compound & symmetry & case & functional & remark & calculated electronic band gap [eV] & measured \\
\hline
rhombohedral Ga$_{5}$Al$_{3}$As$_{8}$ & R3m & ordered R3m structure with 25% unlike-atom pairs & HSE06 & - & 1.72 & - \\
Pd2AuTe6 & P-31m & +2.4% biaxial strain in the (0001) plane & r2SCAN & - & 0.00 & - \\
orthorhombic Li$_{2}$InNiF$_{8}$ & Cmmm & 6 GPa & HSE12 & - & 4.09 & - \\
tetragonal MgIr$_{2}$Ga$_{2}$ & P4/mbm & - & r2SCAN & - & 0.00 & - \\
tetragonal TaNb$_{4}$W$_{5}$ & P4/mmm & - & HSE06 & - & 0.00 & - \\
RbLi2CrO4 & I-42m & spins alternating (001) planes & v2-sregTM & - & 0.47 & - \\
Zr6FeCd5 & Immm & at 6 GPa & r2SCAN & - & 0.00 & - \\
InSc3N4 & Imm2 & - & HSE12s & - & 2.82 & - \\
orthorhombic BaGa$_{2}$Te$_{4}$ & Cccm & with the lattice vectors of SrGa$_{2}$Te$_{4}$ & PBEsol & - & 0.26 & - \\
Ga2O3 & Pbcn & - & GLLB-SC & - & 4.56 & Ga2O3 (β, monoclinic): band gap 4.8 eV (approximate) \\
zinc-blende SiGe & F$\bar{4}$3m & -2.4% [001] uniaxial strain & LDA & doubtful: the gap is so narrow that the bands may be crossed or inverted & 0.08 & Si0.5Ge0.5 (alloy, amorphous): optical gap 1.43 eV (film, hydrogenated a-Si,Ge:H, about 50 at.% Ge, magnetron sputtered, Tauc plot) \\
tetragonal Sc$_{4}$PSe$_{3}$ & I4/mmm & with the lattice vectors of Sc$_{4}$AsSe$_{3}$ & HSE12s+SOC & - & 0.00 & - \\
trigonal Co$_{6}$PtGe$_{4}$ & P3m1 & (0001) plane strained biaxially by -1.5% & HSE06 & - & 0.00 & - \\
orthorhombic Y$_{2}$Pt$_{2}$In & Immm & with the lattice vectors of Y$_{2}$Ni$_{2}$In & PBEsol & - & 0.00 & - \\
BeZnHg3Te5 & Pm & -3% biaxial strain in the (001) plane & PBE0 & - & 1.33 & - \\
tetragonal ScCrO$_{4}$ & I4$_{1}$/amd & nonmagnetic calculation & SCAN & - & 0.00 & - \\